First-principles data

clean (010) surface of orthorhombic NiSi (Pnma, b < a and b < c), tricarbonyl(2,3-dimethylbutadiene)ruthenium adsorbed, in-plane cell area 1.13 nm², pressure of the gas 10 Pa by transition-state theory on r2SCAN+rVV10 (remark: not checked against measurements; a lower, reacted state exists; includes a rearrangement of the surface; the slab has a lower form) → log10 of the equilibrium site occupancy (fraction of sites) by the intact molecule at 250 °C, neglecting reactions 0.0
clean TiN(100) surface, bis(ethylcyclopentadienyl)ruthenium adsorbed on a full inhibitor layer of 1-octanethiol (bound by OctSH → C8H17S* + ½ H2; 5.6 per nm²), in-plane cell area 1.78 nm², pressure of the gas 10 Pa by transition-state theory on r2SCAN+rVV10 (remark: not checked against measurements; its electronic state is in doubt; with estimated vibrations) → log10 of the equilibrium site occupancy (fraction of sites) by the intact molecule at 250 °C, neglecting reactions -10.6
clean (001) surface of C54-type TiSi2, MoCl5 adsorbed on a full inhibitor layer of ethanol (bound by EtOH → C2H5O* + H*; 5.1 per nm²), in-plane cell area 1.57 nm², pressure of the gas 10 Pa by transition-state theory on optB88-vdW//r2SCAN+rVV10 (remark: not checked against measurements; the adsorbed precursor is ionized, so this holds only at about one per cell; the slab has a lower form; with estimated vibrations) → log10 of the equilibrium site occupancy (fraction of sites) by the intact molecule at 400 °C, neglecting reactions -3.0
a-HfO2 (6.7 OH/nm²), H2O adsorbed on a full inhibitor layer of 1-hexyne (bound by BuCCH + OH* → C6H9* + H2O; 5.0 per nm²), in-plane cell area 1.19 nm², pressure of the gas 10 Pa by transition-state theory on r2SCAN+rVV10 (remark: this method missed its lab check on layers' densities and losses; one patch of a glass that a learned potential made; the reference surface relaxed to a lower form) → log10 of the equilibrium site occupancy (fraction of sites) by the intact molecule at 250 °C, neglecting reactions -4.1
bare Cu(111), hydridodimethylaluminium adsorbed on a full inhibitor layer of butanethiol (bound by BuSH → C4H9S* + ½ H2; 6.1 per nm²), 1.48 nm² cell, gas at 10 Pa by transition-state theory on rev-vdW-DF2//r2SCAN+rVV10 (remark: not checked against measurements; with estimated vibrations) → log10 of the equilibrium site occupancy (fraction of sites) by the intact molecule at 250 °C, neglecting reactions -9.5
bare Mo(110), Mo(CO)6 adsorbed on a full inhibitor layer of octylphosphonic acid (bound by OctPO3H2 → PC8H18O3* + ½ H2; 5.9 per nm²), 1.54 nm² cell, gas at 10 Pa by transition-state theory on r2SCAN+rVV10 (remark: not checked against measurements; with estimated vibrations) → log10 of the equilibrium site occupancy (fraction of sites) by the intact molecule at 250 °C, neglecting reactions -9.7
amorphous SiO2 with 4.1 OH·nm⁻² following the surface reaction O-H* + Ru(cymene)(chd) → O-Ru(cymene)(chd·H)*, H2 adsorbed, in-plane cell area 1.45 nm², pressure of the gas 10 Pa by transition-state theory on HSE06-D3(BJ)//r2SCAN+rVV10 (remark: not checked against measurements; one patch of a glass that a learned potential made; the precursor's own reaction is doubtful; the slab has a lower form) → log10 of the equilibrium site occupancy (fraction of sites) by the intact molecule at 250 °C, neglecting reactions -6.2
bare Ru(0001) slab, (cyclopentadienyl)tris(dimethylamido)hafnium adsorbed on a full inhibitor layer of benzenethiol (bound by PhSH → C6H5S* + ½ H2; 1.9 per nm²), in-plane cell area 1.57 nm², pressure of the gas 10 Pa by transition-state theory on rev-vdW-DF2//r2SCAN+rVV10 (remark: not checked against measurements; with estimated vibrations) → log10 of the equilibrium site occupancy (fraction of sites) by the intact molecule at 250 °C, neglecting reactions -8.8
wurtzite CoO(0001) with 5.7 bridging OH per nm² (a model of cobalt's native oxide), carrying the product of O-H* + Mo(NMe2)4 → O-Mo(NMe2)3* + HNMe2, H2 adsorbed, in-plane cell area 1.40 nm², pressure of the gas 10 Pa by transition-state theory on optB88-vdW//r2SCAN+rVV10 (remark: not checked against measurements; the precursor's own reaction is doubtful; the reference surface relaxed to a lower form; this method nearly closes the oxide's gap) → log10 of the equilibrium site occupancy (fraction of sites) by the intact molecule at 250 °C, neglecting reactions -7.9
bare Co(0001) slab, MoO2Cl2 adsorbed on a full inhibitor layer of butanal (bound by butanal → C4H7O* + ½ H2; 6.1 per nm²), less one molecule per cell,, in-plane cell area 1.47 nm², pressure of the gas 10 Pa by transition-state theory on optB88-vdW//r2SCAN+rVV10 (remark: not checked against measurements; it binds more strongly between the inhibitors; the reference layer relaxed to a lower form; with estimated vibrations) → log10 of the equilibrium site occupancy (fraction of sites) by the intact molecule at 400 °C, neglecting reactions -9.5
Si0.5Ge0.5(100), with OH on each dimer's Si and H on its Ge, on alternate sides of the row, Mo(CO)6 adsorbed, 1.22 nm² cell, gas at 10 Pa by transition-state theory on optB88-vdW//r2SCAN+rVV10 (remark: not checked against measurements; one random arrangement of the alloy) → log10 of the equilibrium site occupancy (fraction of sites) by the intact molecule at 250 °C, neglecting reactions -7.1
bare Pt(111), tetrakis(dimethylamido)hafnium adsorbed on a full inhibitor layer of butylphosphonic acid (bound by BuPO3H2 → PC4H10O3* + ½ H2; 4.8 per nm²), 1.67 nm² cell, gas at 10 Pa by transition-state theory on optB88-vdW//r2SCAN+rVV10 (remark: not checked against measurements; with estimated vibrations) → log10 of the equilibrium site occupancy (fraction of sites) by the intact molecule at 250 °C, neglecting reactions -5.4
bare W(110) slab, (cyclopentadienyl)trimethoxohafnium adsorbed on a full inhibitor layer of butanethiol (bound by BuSH → C4H9S* + ½ H2; 6.1 per nm²), in-plane cell area 1.48 nm², pressure of the gas 10 Pa by transition-state theory on optB88-vdW//r2SCAN+rVV10 (remark: not checked against measurements; with estimated vibrations) → log10 of the equilibrium site occupancy (fraction of sites) by the intact molecule at 250 °C, neglecting reactions -9.6
Si(110):H with one Si–H bond per top-layer atom, tetrakis(ethylmethylamido)hafnium adsorbed, in-plane cell area 1.25 nm², pressure of the gas 10 Pa by transition-state theory on rev-vdW-DF2//r2SCAN+rVV10 (remark: not checked against measurements; crowded by its periodic images) → log10 of the equilibrium site occupancy (fraction of sites) by the intact molecule at 250 °C, neglecting reactions -8.8
amorphous MoO3 slab with a surface OH density of 4.1 per nm², modeling the native oxide on molybdenum, dimethylbis(methylcyclopentadienyl)hafnium adsorbed, in-plane cell area 1.46 nm², pressure of the gas 10 Pa by transition-state theory on optB88-vdW//r2SCAN+rVV10 (remark: not checked against measurements; one patch of a glass that a learned potential made) → log10 of the equilibrium site occupancy (fraction of sites) by the intact molecule at 250 °C, neglecting reactions -3.6
non-crystalline RuO2 skin on Ru(0001) carrying 3.8 OH groups per nm² (native oxide of ruthenium, modelled), dimethylbis(methylcyclopentadienyl)hafnium adsorbed, in-plane cell area 1.57 nm², pressure of the gas 10 Pa by transition-state theory on r2SCAN+rVV10 (remark: not checked against measurements; one patch of a glass that a learned potential made) → log10 of the equilibrium site occupancy (fraction of sites) by the intact molecule at 250 °C, neglecting reactions -2.2
hydroxylated rutile SnO2(110), with 4.7 terminal OH and 4.7 bridging OH per nm², HfCl4 adsorbed on a full inhibitor layer of (dimethylamino)trimethylsilane (bound by SiMe3(NMe2) + H* → SiC3H9* + C2H7N; 2.3 per nm²), less one molecule per cell,, 1.29 nm² cell, gas at 10 Pa by transition-state theory on r2SCAN+rVV10 (remark: not checked against measurements; sensitive to the slab's thickness; with estimated vibrations) → log10 of the equilibrium site occupancy (fraction of sites) by the intact molecule at 250 °C, neglecting reactions 0.0
hydroxylated w-ZnO(0001) with 5.6 bridging OH nm⁻², bis(cyclopentadienyl)ruthenium adsorbed, in-plane cell area 1.08 nm², pressure of the gas 10 Pa by transition-state theory on optB88-vdW//r2SCAN+rVV10 (remark: not checked against measurements; the polar slab has an unscreened field) → log10 of the equilibrium site occupancy (fraction of sites) by the intact molecule at 250 °C, neglecting reactions -5.3
a-Al2O3 (7.2 OH/nm²), H2 adsorbed on a full inhibitor layer of butanoic acid (bound by nPrCOOH + OH* → C4H7O2* + H2O; 4.5 per nm²), in-plane cell area 1.11 nm², pressure of the gas 10 Pa by transition-state theory on r2SCAN+rVV10 (remark: this method missed its lab check on layers' densities and losses; one patch of a glass that a learned potential made; the reference surface relaxed to a lower form; the slab has a lower form) → log10 of the equilibrium site occupancy (fraction of sites) by the intact molecule at 250 °C, neglecting reactions -8.5
hydroxylated monoclinic ZrO2 (-111) surface with a bridging OH density of 4.5 nm⁻², (1,3-cyclohexadiene)(p-cymene)ruthenium adsorbed, in-plane cell area 1.33 nm², pressure of the gas 10 Pa by transition-state theory on HSE06-D3(BJ)//r2SCAN+rVV10 (remark: not checked against measurements) → log10 of the equilibrium site occupancy (fraction of sites) by the intact molecule at 250 °C, neglecting reactions -1.6